First-principles data

Calculations on chalcopyrite CuGaSe2 (under 2 GPa) with HSE06 yield a calculated lowest direct bandgap of 1.468 eV. In the lab, CuGaSe2 (chalcopyrite, I-42d) at ambient pressure shows a band gap of 1.68 eV.
With r²SCAN, we obtain for Zn2Sc3InO8 in R-3m (on the lattice of Zn2Al3InO8) a calculated band gap E_g of 3.77 eV.